Simulation summary

r2SCAN gives the (010) surface of Pd5Pb3 (P2/c) a surface energy σ of 0.84 J m⁻².

r2SCAN gives the (001) surface of Ba4Sr4Ca4H5F19 (P-42m) a surface energy σ of 0.42 J m⁻².

r2SCAN gives the (116) surface of Ti3AlGeSi4 (I41/amd) a surface energy σ of 1.73 J m⁻².

r2SCAN gives the (015) surface of V3B4 (Immm) a surface energy σ of 3.31 J m⁻².

r2SCAN gives the (010) surface of Zr5Pt2In4 (Cmmm) a surface energy σ of 1.20 J m⁻².

r2SCAN+rVV10 predicts that the (110) surface of In8As7NS32 (P-4) (remark: may be polar) has a surface energy σ of 0.45 J m⁻².

r2SCAN+U+rVV10 predicts that the (201) surface of CuGeO3 (copper metagermanate) (Pmmn) (remark: perhaps lowered by a distortion) has a surface energy σ of 0.31 J m⁻².

r2SCAN predicts that the (114) surface of TiCdAl2As4 (I-4) (remark: may be polar) has a surface energy σ of 0.85 J m⁻².

r2SCAN predicts that the (001) surface of CuZr8N8S5 (P2/m) has a surface energy σ of 0.36 J m⁻².

r2SCAN gives the (10-10) surface of MgZn2O3 (P63mc) a surface energy σ of 1.24 J m⁻².

r2SCAN predicts that the (110) surface of FeSb2 (iron diantimonide) (I4/mcm) has a surface energy σ of 0.28 J m⁻².

r2SCAN+rVV10 gives the (010) surface of Cs5RbPtTe2 (Amm2) a surface energy σ of 0.34 J m⁻².